Computed values

Task: estimate the r²SCAN result for a (112̄0) slab of SrRhF₆ (R3̄m) (10.8 Å thin film).
Answer: ionization energy 7.8 eV

Task: estimate the HSE06+D3 result for a nanosheet of AlPSiS (P3m1) (3-layer) (remark: doubtful).
Answer: ionization energy 6.7 eV

Task: estimate the HSE result for the point defect Ti_In in a sheet of InSbSe₃ (site fraction 1/4) (remark: doubtful).
Answer: ionization energy 5.7 eV

Q: What does r²SCAN give for the (010) surface of AuAlS2 (P2/c) (7.1 Å film)?
A: The ionization energy is 5.5 eV.